Computed values

Within HSE06-D3(BJ)//r²SCAN+rVV10 with a ωB97M-V cluster correction, the etch step (*O)3Si(OCH3) + HF(g) + H2O(g) → (*O)2SiF(OCH3) + *OH + H2O(g) (HF breaking the Si-O back bond, with H2O as the proton's relay) on α-cristobalite SiO2(101) with 4.9 single silanols per nm² (1.63 nm² cell) (remark: not checked against measurements; a better way to the gas may need less; the product is barely a minimum) is found to have a desorption energy E_des of the volatile product of 0.52 eV.

Within r²SCAN+rVV10, the reaction Cl* + H* → HCl(g) (recombinative desorption) at the two atoms of the upper terrace's last dimer (Si-Cl and Si-H) on otherwise uncovered (2×1) Si(001) with SB steps in the rebonded configuration (4.73 nm² surface cell) (remark: not checked against measurements; a structure isn't fully relaxed; other bonds change too; the steps were kept buckled, though a level form with spins is lower in some methods) is found to have a desorption energy of the gas-phase product of 0.08 eV.